Calculated properties

As measured, MnS2 (pyrite, Pa-3) has an ordered moment of 5 μB (for Mn). We ran hybrid DFT (HSE06) on MnS2 [#164] and found that its density of states within about 0.2 eV of the Fermi energy is 0.098 states/eV per atom, its spin polarization around the Fermi energy is 99.99 % and its maximum site-projected spin moment is 3.467 Bohr magnetons.
We ran DFT (PBEsol) on the (001) SmScSi surface [#139] (7.8 Å slab) and found that its density of states within about 0.2 eV of the Fermi energy is 3.666 states/eV per atom, its spin polarization around the Fermi energy is 89.90 % and its maximum site-projected spin moment is 5.667 Bohr magnetons.